DFT results

CC(CF3)O(a) → CF3CO(a) + C(a) on the iridium (211) surface / r2SCAN+rVV10//rev-vdW-DF2 (remark: the same calculation in rev-vdW-DF2 missed its lab check) / forward barrier E_a,fwd, referenced to the adsorbed reactant: 1.00 eV
reaction Ru(chd)(CO)2* → Ru(chd)(CO)* + CO* on Ru(10-15), chd: 1,3-cyclohexadiene / r2SCAN+rVV10//rev-vdW-DF2 (remark: the same calculation in rev-vdW-DF2 missed its lab check) / forward barrier E_a,fwd, referenced to the adsorbed reactant: 0.14 eV
the reaction CH3C(C)O* → CH3CO* + C* on Ni(111) / RPBE//rev-vdW-DF2 / forward barrier E_a,fwd, referenced to the adsorbed reactant: 1.31 eV
MoOCl3* → MoCl3* + O* on the Mo/N-terminated β-Mo2N(001) surface / RPBE//rev-vdW-DF2 (remark: it probably has a faster way to split) / forward barrier E_a,fwd, referenced to the adsorbed reactant: 1.61 eV / apparent activation barrier, referenced to the gas-phase reactant: -2.07 eV
reaction OH* → H* + O* on Si-terminated tetragonal MoSi2(112) precovered with 14.5 O per nm², 1.24 nm² of surface per periodic cell / rev-vdW-DF2 (remark: this method missed its lab check on clean surfaces' barriers; the surface itself rearranges; the layer rearranges into a lower form than its reference; the layer has a lower arrangement that the search missed; counts from the reactant's rearranged layer; the top may be too high, as its layer is in a higher form than the reactant's; may include a further rebuilding of the surface) / forward barrier E_a,fwd, referenced to the adsorbed reactant: 1.15 eV
the reaction Ru(dmbd)* → Ru(CH3C(CH)C(CH2)CH3)* + H* on Ru/Si-terminated CsCl-type RuSi(110), dmbd: 2,3-dimethylbutadiene / RPBE//rev-vdW-DF2 / forward barrier E_a,fwd, referenced to the adsorbed reactant: 1.26 eV
CH3C(O)CC(CH3)O* + H* formation from acetylacetonate (acac*) on Al/Rh-terminated RhAl(110), acac: acetylacetonate / rev-vdW-DF2 (remark: this method missed its lab check) / forward barrier E_a,fwd, referenced to the adsorbed reactant: 0.47 eV
the reaction SiHCH3* → CH3* + SiH* on Si-terminated C49-TiSi2(021) (axes a < c < b) / r2SCAN+rVV10//rev-vdW-DF2 (remark: the same calculation in rev-vdW-DF2 missed its lab check) / forward barrier E_a,fwd, referenced to the adsorbed reactant: 1.26 eV